Simulation summary

| compound | space group | experimental value | functional | remark | result |
|---|---|---|---|---|---|
| Sr2CaMoO6 | Fm-3m | - | DFT (PBE) | doubtful | hole effective mass mh* harmonically averaged over directions 1.616 m₀ |
| Na3ScF2Br4 | No. 139 | - | WC | doubtful: it includes the strain energy of another functional's geometry | heat of formation -2.15 eV/atom |
| LaB6 | Pm-3m | density = 4.76 g/cm³ (cubic, 298 K), a = 4.156 Å (cubic hexaboride) | DFT (PBEsol) | - | density ρ 4.800 g/cc; mean NN distance 1.847 Å; cell length a 4.131 Å; ⟨d⟩ from the La site to its 24 NNs 3.035 Å |
| ZrVSi2 | No. 47 | - | DFT (PBEsol) | - | density ρ 5.455 g/cc; mean NN distance 2.638 Å; cell length a 3.590 Å; b-axis length 3.866 Å; unit cell dimension c 4.349 Å; ⟨d⟩ from the V site to its 12 NNs 2.789 Å |